Calculated properties

Q: What does r2SCAN+rVV10 give for a 5-atom copper cluster adsorbed on the α-cristobalite SiO$_2$(101) surface bearing 2.4 trimethylsiloxy and 2.4 OH groups per nm² (lowest form found, unreacted with the surface) (remark: this method missed its lab check; an atom lies within the surface; may include a change of the surface itself; includes the cost of raising sunken adatoms to the surface)?
A: The island binding energy per atom with respect to well-separated adatoms (> 0 if bound) is 1.54 eV and the E$_{detach}$ (one atom to an isolated adatom) is 1.77 eV.

Q: What does r2SCAN meta-GGA give for an In atom (bonded to 6 O; 3.59 Å from the defect) at an O vacancy (charge 0; the missing O was bonded to 2 Ga and 1 Zn; nearest metals Ga at 1.4 Å, Ga at 1.5 Å, Zn at 2.8 Å, In at 2.9 Å and In at 3.4 Å) in InGaZnO$_4$ in the amorphous phase (remark: not checked against measurements; a learned potential made the glass; includes a lasting rearrangement of the glass; with the core hole its sign may differ)?
A: The In 1s binding energy shift in the initial-state approximation, relative to the In mean in the pristine film is -0.29 eV and the defect-induced initial-state shift in the In 1s binding energy of the same atom is -0.09 eV.

Task: estimate the PBEsol on r2SCAN+rVV10 geometries result for an unsupported 2-cation-layer HfO$_2$ (100) slab cleaved from the cubic Fm-3m phase (bare, held to its symmetry) (remark: not checked against measurements; keeps its phase only while its symmetry is held).
Answer: E$_{surf}$ (mean of both faces) 2.9 J/m^2, excess energy over the monoclinic bulk crystal (space group P21/c) 2529.1 meV per cation and abs(E$_{vac}$(top face) − E$_{vac}$(bottom face)) 0.00 eV

Task: estimate the transition-state theory on rev-vdW-DF2//r2SCAN+rVV10 result for the reaction N-H* + BCl3 → N-BCl2* + HCl on a-Si$_3$N$_4$ with 4.3 NH$_2$/nm² and 4.3 NH/nm² (1.16 nm² cell, gas at 10 Pa) (remark: this method missed its lab check on sticking probabilities; its edge-sharing tetrahedra may be unusually reactive; one patch of a glass that a learned potential made; the slab has a lower form).
Answer: log10 of the reactive sticking probability at 250 °C 0.0

Q: What does r2SCAN+rVV10 on r2SCAN geometries give for an extra Sr atom in organosilicate glass (SiCOH) with one methyl group to each Si (charge 0, mean over cells' lowest sites) (remark: not checked against measurements; the glass is a bond-switching model)?
A: The solution energy referenced to bulk Sr is -0.18 eV and the formation energy with μ_Sr set to the energy of an isolated Sr atom is -2.16 eV.

Task: estimate the r2SCAN meta-GGA result for polar orthorhombic (space group No. 29) Hf$_{0.5}$Zr$_{0.5}$O$_2$ co-substituted with La (3.12% of cation sites) and Y (3.12% of cation sites) plus compensating O-site vacancies (1.56% of O sites) (stress-free, one quasi-random Hf15Zr15LaYO63 cell, uniform polarization reversal with oxygen crossing the cation planes, through Pbcm) (remark: not checked against measurements).
Answer: ΔE$_{sw}$ (switching barrier) 152.0 meV per formula unit, energy of the switched state relative to the initial state, with the dopant sites unchanged -2.8 meV per formula unit and P$_s$ = ΔP/2 along the c axis 67.1 μC/cm²

Task: estimate the ωB97M-V/C-PCM//B3LYP-D4 result for Ge–Ge bond rupture on H₂O attack in aqueous medium (germanium represented by the cluster GeH(GeH$_3$)$_2$–GeH$_3$) (3 further explicit waters, in pure water, an alternative to the lowest path found, direct path with no adduct) (remark: this method missed its lab check; rough, as a constrained structure stands in for a saddle; ωB97M-V's barriers for Ge and SiGe are far above those from measured etch rates).
Answer: maximum Gibbs energy rise from the reactants or any minimum to a later transition state at 25 °C 204.5 kJ mol⁻¹

Task: estimate the DFT (PBEsol) result for V_Si on the Rh/Si-terminated (101) surface of MnP-type RhSi (top atoms shifted to the lowest form found in the cut's own cell) (remark: the same calculation in r2SCAN missed its lab check on pure metals' adatoms).
Answer: E$_m$ (∥ [010]) 0.56 eV and diffusion activation energy Q = E$_f$ + E$_m$ along [010], stoichiometric crystal at 300 °C 1.54 eV